[r2SCAN+D3(BJ)] cubic K2LaO6I in Fm-3m, no. 225, oxygen-site nitrogen (N_O), 16.7% N substitution: net spin moment of the cell = 1 μB, largest spin moment on one atom = 0.569 μB
[DFT-LDA] monoclinic In8Te2Se3S3 in Pm, no. 6, indium-site germanium (Ge_In) (site 3 of 8), 1 in every 16 substituted (remark: doubtful): net spin moment of the cell = 0.493 μB, largest spin moment on one atom = 0.079 μB
[HISS] monoclinic CrHfCN in Cm, no. 8, chromium-site manganese (Mn_Cr), 1 in every 8 substituted (remark: doubtful): net spin moment of the cell = 1 μB
[HSE] tetragonal BaMgO2 in P4/nmm, no. 129, oxygen-site hydrogen (H_O) (6-fold site), 1 in every 16 substituted (remark: doubtful): net spin moment of the cell = 0.500 μB, largest spin moment on one atom = 0.022 μB
[GGA-PBEsol] cubic Ba2LaFeO6 in Fm-3m, no. 225, neutral barium-site vacancy (V_Ba), supercell size: 30 atoms (remark: not the ground state): net spin moment of the cell = 11 μB, largest spin moment on one atom = 2.264 μB
[r2SCAN+D3(BJ)] orthorhombic NbVO5 in Pnma, no. 62, oxygen-site phosphorus (P_O) (site 4 of 4), 1 in every 20 substituted: net spin moment of the cell = 1 μB, largest spin moment on one atom = 0.419 μB
[GGA-PBEsol] trigonal Ni3Cu3Al2 in P3m1, no. 156, nickel-site palladium (Pd_Ni) (next to 12 Ni), 8.33% Pd substitution (remark: doubtful: the k-mesh, or the interpolation on it, may be too coarse): net spin moment of the cell = 3.753 μB
[WC] stannite Cu2CdSnSe4 in I-42m, Nb substituting for Cu, 1 in 8 (remark: doubtful: the moment doesn't fit the electron count, so bands are partly filled on this k-mesh): net spin moment of the cell = 1.004 μB, largest spin moment on one atom = 0.598 μB